Calculated properties

r²SCAN+rVV10 run on clean (110) surface of tungsten, surface W atom (bonded to 10 W, and to Ga of the adsorbate; level with the adsorbate-free surface's top heavy atom) beside intact adsorbed GaMe3, at a coverage of 0.88/nm² (remark: at best metastable, as a reacted form is lower) finished: minimum bond distance r_min(W–W) = 2.65 Å, longest W–W bond length = 3.27 Å, surface–adsorbate W–Ga bond length = 2.73 Å